Formula; Symmetry; Case; Theory; Result
monoclinic indium sulfide (In2S3); Cc; Mg replacing In (4-fold site), doped with 25% magnesium; GGA-PBEsol; "net μ_spin per cell 1 μB; largest atomic spin magnetic moment 0.329 μB"
orthorhombic intermetallic Th3Rh3AlGa2; Amm2; -; PET-MAD-S 1.6 (machine-learned potential); "arithmetic mean of the Voigt and Reuss shear moduli 39.02 GPa; VRH Young's modulus 104.8 GPa; highest Γ-point phonon frequency of the simulation cell 286.6 1/cm; ΔE_mix vs. P-62m ThRhAl and P-62m ThRhGa -3.391 meV/atom; Poisson's ratio ν_H in the Hill approximation 0.343; longitudinal wave velocity of the polycrystalline aggregate 3.928 km/s"
rhombohedral ordered AlP0.5Sb0.5; R3m; -; GGA-PBE; volume per atom 25 A^3/atom
monoclinic molybdenum rhenium sulfide (MoReS4); Pm; 2D form, 1L nanosheet; PBE+D3(BJ); workfunction 4.5 eV